DFT results

| Formula | Symmetry | Theory | Bulk modulus K [GPa] |
|---|---|---|---|
| TaCu2Al | No. 225 | PET-OMat-S (machine-learned potential) | 158 |
| Zr3Co4Zn | No. 166 | MACE-MPA-0 (machine-learned potential) | 143 |
| Ga2Al5P4Sb3 | R3m | SevenNet-l3i5 (machine-learned potential) | 62 |
| In2Al3As2Sb3 | No. 44 | PET-MAD-S 1.6 (machine-learned potential) | 53 |
| LiMgN3O6 | No. 160 | PBEsol | 38 |
| Ba4TeSeH4 | Cmmm | SevenNet-0 (machine-learned potential) | 34 |
| LaGaSe2 | No. 4 | PBEsol | 58 |
| ordered Ge0.5Sn0.5 | No. 51 | r2SCAN | 54 |